First-principles data

harmonic transition-state theory on rev-vdW-DF2 gives the step Si2H6* → SiH3SiH2* + H* on hfac-precovered Rh(211) (1.7 hfac/nm²) (1.78 nm² cell, hfac: hexafluoroacetylacetonate) (remark: this method missed its lab check on clean surfaces' barriers; the layer rearranges into a higher form than its reference, and a lower one may exist; an adsorbate has partly split; an adsorbed state may be short-lived; the layer has a lower arrangement that the search missed; the search may have missed a lower arrangement of the layer; the saddle is mainly another motion than the bond's breaking) a log10(k_rev/s⁻¹) at 300 °C, per site at unit coverages of -16.0.
harmonic transition-state theory on optB88-vdW//rev-vdW-DF2 predicts that the reaction HCOOH* → HCO* + OH* on Ru(0001) precovered with 3.1 Me-amd per nm² (1.59 nm² cell, Me-amd: N,N'-dimethylacetamidinate) (remark: the same calculation in rev-vdW-DF2 missed its lab check on clean surfaces' barriers; an adsorbed state may be short-lived) has a log10(k_rev/s⁻¹) at 300 °C, per site at unit coverages of 3.6.
harmonic transition-state theory on RPBE//rev-vdW-DF2 gives the reaction MoH2Cp2* → MoH2(Cp)* + (Cp)* on Mo(110) (remark: it probably has a faster way to split) a log10(k_rev/s⁻¹) at 300 °C, per site at unit coverages of 5.6 and a log10 of the reactive sticking probability at 300 °C of 0.0.